Task: estimate the HSE06 on r2SCAN geometries result for a Zn atom (neighbours O at 1.93, 1.95, 2.01 and 2.07 Å; nearest metal Zn at 3.09 Å; 4.46 Å from the defect) at an O vacancy (charge +1; the missing O was bonded to 1 In, 1 Ga and 2 Zn; nearest metals Ga at 1.8 Å, In at 2.0 Å, Zn at 2.1 Å, Zn at 2.1 Å and Zn at 3.5 Å) in amorphous phase of In-Ga-Zn-O with 1:3:6 cation stoichiometry (remark: not checked against measurements; a learned potential made the glass; the isotropic part lacks core polarization; this form is never the stable one in HSE06).
Answer: Fermi contact term a_iso for ⁶⁷Zn 13.6 MHz, smallest-magnitude principal value of the ⁶⁷Zn hyperfine tensor 12.7 MHz, intermediate-magnitude principal value of the ⁶⁷Zn hyperfine tensor 12.8 MHz and ⁶⁷Zn hyperfine tensor eigenvalue of greatest magnitude 15.5 MHz